VBiS2Se2 (P3m1) was studied in LDA, where its near-Fermi-level density of states (DOS, window half-width ≈ 0.2 eV) equals 0.683 states/eV per atom, its spin polarization near the Fermi level equals -28.70 % and its maximum atom-resolved spin moment equals 0.605 Bohr magnetons. Within PBE, PdCo2 (P-3m1) is found to have a near-Fermi-level density of states (DOS, window half-width ≈ 0.2 eV) of 0.886 states/eV per atom, a Fermi velocity averaged over the Fermi surface of 3.659 10⁵ m/s, a spin polarization near the Fermi level of -61.88 % and a maximum atom-resolved spin moment of 1.843 Bohr magnetons. PbInNb6 (Pm-3) ((001) plane strained biaxially by +1.5%) was studied in PBEsol, where its near-Fermi-level density of states (DOS, window half-width ≈ 0.2 eV) equals 1.433 states/eV per atom, its energy difference ΔE with respect to the unstrained lattice equals 5.002 meV atom⁻¹ and its mean in-plane stress σ∥ (positive = tensile) equals 3.355 GPa. Re3B (Cmcm) was studied in PBEsol, where its near-Fermi-level density of states (DOS, window half-width ≈ 0.2 eV) equals 0.555 states/eV per atom. NbZrO4 (P4/mmm) (+0.8% strain applied along the [001] axis) was studied in LDA, where its near-Fermi-level density of states (DOS, window half-width ≈ 0.2 eV) equals 0.749 states/eV per atom, its energy difference ΔE with respect to the unstrained lattice equals 0.918 meV atom⁻¹ and its uniaxial stress (tension positive) equals 3.568 GPa. Within r²SCAN, Si4C3Ge (Cm) is found to have a near-Fermi-level density of states (DOS, window half-width ≈ 0.2 eV) of 0.125 states/eV per atom. Ir2PtNiAl4 (Pm) was studied in r²SCAN, where its near-Fermi-level density of states (DOS, window half-width ≈ 0.2 eV) equals 0.435 states/eV per atom. Within PBEsol, BiRhO2S (P4mm) is found to have a near-Fermi-level density of states (DOS, window half-width ≈ 0.2 eV) of 0.507 states/eV per atom.